Computed values

| Crystal | Space group | System | Functional | Calculated E_g [eV] |
|---|---|---|---|---|
| CaMgSe2 | P4/mmm | -1% biaxial strain in the (100) plane | B3LYP | 2.5 |
| ordered HgS0.5Te0.5 | P-4m2 | ε_biax = +1% in the (001) plane | SOGGA11-X | 1.4 |